Calculated properties

1. orthorhombic ZrHf₂CN₂ (space group Imm2, #44), under biaxial strain of +2% in the (001) plane: LDA DOS near EF (about ±0.2 eV) 0.266 states/eV per atom, strain energy 16.49 meV/atom, mean in-plane stress σ∥ (positive = tensile) 11.14 GPa
2. orthorhombic NbRuO₄ (space group Cmmm, #65), uniaxial strain ε = +3.6% along [100]: GGA-PBE (remark: doubtful: the average over energy may be far from the value at the Fermi level itself, and can even change the other way) DOS near EF (about ±0.2 eV) 0.819 states/eV per atom
3. cubic AuNa (space group Fd-3m, #227): GGA-PBEsol DOS near EF (about ±0.2 eV) 0.304 states/eV per atom
4. tetragonal Ru₂WTi (space group P4/mmm, #123), +3% equibiaxial strain in (001), other strain components zero: GGA-PBE DOS near EF (about ±0.2 eV) 0.792 states/eV per atom, Fermi-surface average of vF 3.906 10⁵ m/s
5. cubic PtMnAs (space group F-43m, #216): r²SCAN DOS near EF (about ±0.2 eV) 0.295 states/eV per atom, Fermi-surface average of vF 6.943 10⁵ m/s, spin polarization ratio near the Fermi energy 51.50 %, highest spin magnetic moment among all atomic sites 4.062 Bohr magnetons
6. cubic NbTiSi₂ (space group Fm-3m, #225): optB88-vdW DOS near EF (about ±0.2 eV) 1.086 states/eV per atom, Fermi-surface average of vF 3.247 10⁵ m/s
7. CuSbSe2 (space group P4mm): PBE+D3(BJ) DOS near EF (about ±0.2 eV) 0.241 states/eV per atom, Fermi-surface average of vF 9.190 10⁵ m/s
8. monoclinic ZnNaO₄ (space group P2/m, #10), uniaxial strain ε = -0.75% along [010]: LDA DOS near EF (about ±0.2 eV) 0.688 states/eV per atom, strain energy 0.039 meV/atom, uniaxial tensile stress (negative in compression) -0.582 GPa